DFT results

At the PBEsol ΔSCF on r2SCAN+rVV10 geometries level, a surface Hf atom (bonded to 5 O and F, and to N of the adsorbate; 3.4 Å below the adsorbate-free surface's top heavy atom) beside intact adsorbed trisilylamine on amorphous HfO₂ with 6.7 F atoms/nm² (coverage 0.84 per nm²) (remark: its lab check passed, but had no case like this; one small patch, and a learned potential made the glass; the surface is metastable, as it has a lower form; its calibration, in a metal, may not carry over; less sure for a transition metal in a compound) shows a Hf 4f7/2 core ionization energy (relative to the vacuum level of the surface with no adsorbate, calibrated using one experimental peak) of 22.01 eV.